## a-SiBCN containing 8 at.% H (Si<sub>28</sub>B<sub>24</sub>N<sub>54</sub>C<sub>8</sub>H<sub>10</sub> cell), reaction Si-N + NH3 → Si-NH2 + H-N of one molecule with one Si-N bond, attack on Si bonded to 4 N, cleaving one typical 1.75 Å bond to N that links 3 Si, at 99° and 125° to that bond
r²SCAN+rVV10 results
remark: the glass is a bond-switching model; this glass's gap and easiest reactions may be those of defects; the attacked bond doesn't fully break
ZPE correction to the TS energy (relative to the gas-phase molecule and the empty glass): 0.02 eV

## silanol-terminated SiO<sub>2</sub>(101) in the α-cristobalite structure, α<sub>OH</sub> = 4.9 OH/nm² (single silanols only), reaction O-Hf(C5H5)(NMe2)2* + O3 → O-Hf(C5H5)(NMe2)(NMeCH2-OOOH)* (oxidant's insertion; following O-H* + HfCp(NMe2)3 → O-Hf(C5H5)(NMe2)2* + HNMe2; the grafted Hf is bonded to one O of the surface), 1.63 nm² supercell
r²SCAN+rVV10 results
zero-point vibrational energy (ZPVE) correction to the TS energy, relative to the separated reactants: -0.03 eV
ZPE(product) − ZPE(separated reactants): 0.15 eV

## P-doped silica glass (PSG, atomic P/Si = 1/8, Si<sub>32</sub>P<sub>4</sub>O<sub>74</sub> supercell), reaction P-O + HF → P-F + H-O of one molecule with one P-O bond, for one 1.58 Å P–O bond chosen for its low-energy transition state, attacked P coordinated by 4 O, leaving O by 2 P, P–O–P angle 132°
r²SCAN+rVV10 results
remark: the glass is a bond-switching model; other bonds change too; the highest of 3 saddles; the H passes by way of another atom; rough, as the saddle's unstable mode wasn't resolved; a higher saddle may lie on the way
ZPE correction to the TS energy (relative to the gas-phase molecule and the empty glass): 0.04 eV

## a-SiOCN containing 11 at.% H (Si<sub>40</sub>O<sub>40</sub>N<sub>18</sub>C<sub>10</sub>H<sub>14</sub> cell), reaction Si-C + H2 → Si-H + H-C of one molecule with one Si-C bond, one bond selected for low E<sub>product</sub>, r = 1.98 Å, θ(Si–C–X) = 101°/102°/140°, nearest neighbors of attacked Si: 3 O and 1 C, of leaving C: 2 H and 2 Si
r²SCAN+rVV10 results
remark: the glass is a bond-switching model; other bonds change too
ZPE correction to the TS energy (relative to the gas-phase molecule and the empty glass): 0.13 eV

## amorphous Si2N2O, reaction Si-O + NH3 → Si-NH2 + H-O of one molecule with one Si-O bond, at one 1.63 Å bond picked for a low transition state, with the attacked Si bonded to 3 O and 1 N, and the leaving O to 2 Si at an angle of 120° to the bond
r²SCAN+rVV10 results
remark: a learned potential made the glass; the attacked bond doesn't fully break
ZPE correction to the TS energy (relative to the gas-phase molecule and the empty glass): 0.00 eV
ZPVE contribution to the reaction energy ΔE<sub>r</sub> (w.r.t. the gas-phase reactant and guest-free glass): 0.11 eV

## hydrogenated amorphous silicon carbonitride (SiCN:H) with 39% H (modelled as Si36N22C28H54), reaction Si-C + H2S → Si-SH + H-C of one molecule with one Si-C bond, at one 1.85 Å bond picked as typical, with the attacked Si bonded to 1 H, 1 N and 2 C, and the leaving C to 1 H and 3 Si at angles of 106°, 110° and 116° to the bond
r²SCAN+rVV10 results
remark: the glass is a bond-switching model; rough, as the saddle's unstable mode wasn't resolved
ZPE correction to the TS energy (relative to the gas-phase molecule and the empty glass): 0.04 eV